Calculated properties

monoclinic Al4 K1 Mn1 O9 Rb1 (Cm) by r²SCAN+U -> net magnetization 0.0 μB/atom
Dion–Jacobson RbPrTa₂O₇ (P4/mmm) by r²SCAN -> V/N 15 A^3/atom